Calculated properties

Formula	Space group	Functional	Remark	Top optical phonon [cm-1]
TiZnGa	P-6m2	LDA	without LO-TO splitting	287